Al2Au9Ca (I4_1/amd, #141) was studied in r2SCAN, where its permittivity at 633 nm (ε1) equals -17 and its permittivity at 633 nm (ε2) equals 8.5.
Within r2SCAN, NiMn4Zr5 (P4/mmm, #123) is found to have a permittivity at 633 nm (ε1) of -5.4 and a permittivity at 633 nm (ε2) of 25.
GaPd6Sc2 (R-3m, #166) was studied in r2SCAN, where its permittivity at 633 nm (ε1) equals 0.92 and its permittivity at 633 nm (ε2) equals 28.
Within r2SCAN, Ba3Cu9Zn2 (Immm) is found to have a permittivity at 633 nm (ε1) of -8.4 and a permittivity at 633 nm (ε2) of 11.
Pd2MnAs (Fm-3m, #225) was studied in r2SCAN, where its permittivity at 633 nm (ε1) equals 3.1 and its permittivity at 633 nm (ε2) equals 17.
Within r2SCAN, GaNi6Nb (P4/mmm, #123) is found to have a permittivity at 633 nm (ε1) of -12 and a permittivity at 633 nm (ε2) of 34.
Mg3RhBi (Pmma) was studied in r2SCAN, where its permittivity at 633 nm (ε1) equals -3.5 and its permittivity at 633 nm (ε2) equals 17.
Mg6AuSn (P4/mmm) was studied in r2SCAN, where its permittivity at 633 nm (ε1) equals -19 and its permittivity at 633 nm (ε2) equals 21.
Within r2SCAN, V4W5Mo4 (C2/m) is found to have a permittivity at 633 nm (ε1) of -1.3 and a permittivity at 633 nm (ε2) of 26.
Pd2RhNb (P4/mmm, #123) was studied in r2SCAN, where its permittivity at 633 nm (ε1) equals 10 and its permittivity at 633 nm (ε2) equals 49.
RhYLa (P2_1/c, #14) was studied in r2SCAN, where its permittivity at 633 nm (ε1) equals -3.5 and its permittivity at 633 nm (ε2) equals 16.
Pd3S2 (R32, #155) was studied in r2SCAN, where its permittivity at 633 nm (ε1) equals -4.8 and its permittivity at 633 nm (ε2) equals 16.
Y2BaSi6 (P6/mmm, #191) was studied in r2SCAN, where its permittivity at 633 nm (ε1) equals -17 and its permittivity at 633 nm (ε2) equals 16.
Within r2SCAN, LuNiAl4 (Cmcm) is found to have a permittivity at 633 nm (ε1) of 0.98 and a permittivity at 633 nm (ε2) of 27.
Au6AgSb (Fmmm, #69) was studied in r2SCAN, where its permittivity at 633 nm (ε1) equals -15 and its permittivity at 633 nm (ε2) equals 18.
Within r2SCAN, BaRhZn3 (Pm-3m) is found to have a permittivity at 633 nm (ε1) of 5.6 and a permittivity at 633 nm (ε2) of 8.0.